First-principles data

compound & system & theory & result \\
\hline
2H-niobium diselenide & +0.5% (0001) biaxial strain & r2SCAN+D3(BJ) & density of states within about 0.2 eV of the Fermi level 0.892 states/eV per atom; energy relative to the unstrained cell 0.618 meV/atom; mean in-plane stress, positive in tension 0.992 GPa \\
arsenic trisulfide & two-dimensional (2D) nanosheet, uniaxial strain of -1% in the sheet plane, transverse to the shortest primitive vector & PBE+D4 & electron affinity 3.76 eV \\